First-principles data

* Au4 Ca5 In1 [#123], (101)-oriented surface, 10.5 Å film: hybrid DFT (HSE06) (remark: doubtful: it includes the strain energy of another functional's geometry) γ_surf 0.86 J/m²
* Cu10 Sr1 Zr1 [#47], Pd substituting for Cu (Pd_Cu) (site 2 of 5), 1 in 20: MS-PBEl DOS near E_F (about ±0.4 eV) 0.516 states/eV per atom
* Mn5 Rh1 [#189], (10-10)-oriented surface, 15.1 Å film: DFT (PBEsol) (remark: doubtful: the cells may be in different spin or electronic states, so their differences needn't come from the stated change) DOS near E_F (about ±0.2 eV) 1.303 states/eV per atom
* Pb8 Se5 Sn2 Te5 [#1]: hybrid DFT (HSE06) calculated width of the largest electronic gap close to E_F 0.764 eV, calculated energy gap between occupied and unoccupied states 0.764 eV
* Cd3 Mg1 S1 Te3 [#156]: optB86b-vdW (remark: doubtful: it includes the strain energy of another functional's geometry) heat of formation -0.59 eV atom⁻¹
* Bi1 In2 Ti5 [#139], Cd substituting for In (Cd_In), 1 in 8: r2SCAN+SOC (remark: doubtful: it includes the strain energy of another functional's geometry) ΔE_sub 0.52 eV
* ScRh6As4 [P-6m2], neutral As vacancy (6-fold site), 33-atom cell: MS1 (remark: doubtful: the average over energy may be far from the value at the Fermi level itself, and can even change the other way) DOS near E_F (about ±0.4 eV) 0.478 states/eV per atom
* Cd1 Sn3 Te4 [#123]: DFT (PBEsol) volume 30.0 Å³/atom